rhombohedral ordered Sn₀.₂₅Ge₀.₇₅ (R-3m, No. 166), neutral antisite Ge on the Sn sublattice, 32-atom cell, Ge-rich growth conditions by DFT-PBEsol => formation energy 0.12 eV
hexagonal Am1 C1 O5 Rb1 (P6₃/mmc, No. 194), neutral vacancy on the O sublattice (4-fold site), 48-atom cell, chemical potentials of the pure elements by N12 (remark: doubtful: it includes the strain energy of another functional's geometry) => formation energy 2.67 eV
NbVGe2Sb2 (P4mm), neutral Nb vacancy, 24-atom cell, from the pure elements by rev-vdW-DF2 (remark: doubtful: it includes the strain energy of another functional's geometry) => formation energy 1.86 eV
monoclinic Hf1 O7 Sc2 Si1 (Cm, No. 8), neutral vacancy on the O sublattice (site 5 of 5), 44-atom cell, chemical potentials of the pure elements by TM (remark: doubtful: it includes the strain energy of another functional's geometry) => formation energy 6.42 eV
rhombohedral ordered CdSe₀.₁₂₅Te₀.₈₇₅ (R3m, No. 160), neutral vacancy on the Te sublattice (site 4 of 7), 48-atom cell, chemical potentials of the pure elements by PET-OMat-S (machine-learned potential) => formation energy 2.49 eV
rhombohedral Hg2 S6 Te1 Zn5 (R3m, No. 160), neutral vacancy on the S sublattice (site 5 of 6), 42-atom cell, chemical potentials of the pure elements by DFT-r2SCAN => formation energy 4.12 eV
YCd2BiO6 (R3), neutral O interstitial, 30-atom cell, from the pure elements by MACE-MPA-0 (machine-learned potential) => formation energy 0.92 eV
In3AlAs2Sb2 (Amm2), neutral Sb vacancy, 32-atom cell, from the pure elements by DFT-PBEsol => formation energy 2.14 eV